## monoclinic Zn5SeTe4 [Cm, monoclinic], ε_[001] = +1%, uniaxial
Stillinger-Weber (force field) results
average volume per atom: 27.3 Å³ per atom